At the DFT-PBEsol level, orthorhombic CsTlCu2Br4 (I222, No. 23) shows a calculated direct gap E_g,dir of 2.729 eV.

According to PBE0, zinc-blende SiGe (F-43m) (+2% uniaxial strain along [001], other dimensions held) has a calculated direct gap E_g,dir of 3.061 eV.

According to vdW-DF-cx, orthorhombic Ba3VN3 (Cmcm, No. 63) (remark: doubtful: it includes the strain energy of another functional's geometry) has an E_form of -1.2 eV atom⁻¹.

At the BLYP level, orthorhombic K2BaIrO5 (Immm, No. 71) (8 GPa) shows an electronic density of states near the Fermi level (within about 0.2 eV) of 0.612 states/eV per atom.

At the LDA+SOC level, hexagonal UReB3 (P63/mmc, No. 194) (+3.6% isotropic strain within the (0001) plane) (remark: without LO-TO splitting) shows a maximum zone-center phonon frequency (no LO-TO splitting) of 868 cm-1.

At the DFT (LDA) level, tetragonal carbon disulphide (P42/mnm, No. 136) shows a calculated band-gap energy of 2.4 eV.

At the DFT-PBEsol level, hexagonal EuGaPb (P63/mmc, No. 194) shows a cell volume per atom of 26 Å3/atom.

At the DFT-PBEsol level, monoclinic Y4CoRh5Sn4 (Pm, No. 6) (fixed Sc4CoRh5Sn4 cell) shows a ⟨d_NN⟩ of 2.665 Å and an average distance from the Y site to the atoms in its nearest-neighbour shell of 2.939 Å.

At the DFT (r2SCAN) level, orthorhombic Au2CuIn (Pmmn, No. 59) shows a cell volume per atom of 17 Å3/atom.

At the PET-OMat-S (machine-learned potential) level, trigonal Cr5W4 (P-3m1, No. 164) (remark: without LO-TO splitting) shows a maximum zone-center phonon frequency (no LO-TO splitting) of 297 cm-1.

At the DFT (r2SCAN) level, orthorhombic In2ZnN (Cmcm, No. 63) shows an E_form of 0.2 eV atom⁻¹.

At the PET-OMAD-S (machine-learned potential) level, trigonal Nb2SSeTe2 (P3m1, No. 156) (ordered, space group P3m1, 10% unlike pairs) (remark: doubtful: it includes the strain energy of another functional's geometry) shows a total energy with respect to the P3m1 configuration with 0% unlike-atom pairs of 1.340 meV per atom.

At the r2SCAN+rVV10 level, trigonal Au3Ag6Sn2Bi (P3m1, No. 156) (fixed Ni3Ag6Sn2Bi cell) shows an electronic density of states near the Fermi level (within about 0.4 eV) of 0.271 states/eV per atom.

According to DFT (r2SCAN), cubic MoAg (Pm-3m, No. 221) has a cell volume per atom of 16 Å3/atom.

At the DFT (r2SCAN) level, K3TaSeTe3 (R3m) (-1% uniaxial strain along [0001]) shows an electron effective mass of 1.01 m0.

At the hybrid DFT (HSE06) level, cubic NaCaCoH6 (F-43m, No. 216) shows a calculated band-gap energy of 4.5 eV.

At the GAM level, Nb2Fe3Co (P63/mmc) (at 4 GPa) shows an electronic density of states near the Fermi level (within about 0.4 eV) of 1.192 states/eV per atom, a spin polarisation near the Fermi level of 1.29 % and a largest local magnetic moment (spin contribution) of 2.548 μB.

According to DFT-PBEsol, tetragonal Rh4NiPdZn6 (I4/mmm, No. 139) has an electronic density of states near the Fermi level (within about 0.4 eV) of 0.601 states/eV per atom.

At the vdW-DF-cx level, orthorhombic Hf3BN2 (Immm, No. 71) shows an E_form of -1.7 eV atom⁻¹.

At the DFT (r2SCAN) level, D022 NbNi3 (under uniaxial strain of -1% in the [001] direction) shows an average lateral strain of 0.350 %.

At the MS-PBEl level, tetragonal silver gallium telluride (I-42d, No. 122) shows a calculated direct gap E_g,dir of 0.432 eV. In experiments on it, the band gap is 1.31 eV (chalcopyrite, 300 K, direct).

At the DFT (LDA) level, orthorhombic Ti2TaRh (Ama2, No. 40) shows an electronic density of states near the Fermi level (within about 0.2 eV) of 1.110 states/eV per atom.

According to DFT-PBEsol, cubic Nb6AlSnC2 (Fm-3m, No. 225) has an electronic density of states near the Fermi level (within about 0.2 eV) of 1.459 states/eV per atom.

According to r2SCAN+D3(BJ)-ATM, orthorhombic C6H6N2O2 (Pna21, No. 33) (4 GPa) (remark: doubtful: the cell isn't fully relaxed) has a hole effective mass (harmonic mean over directions) of 4.569 m0.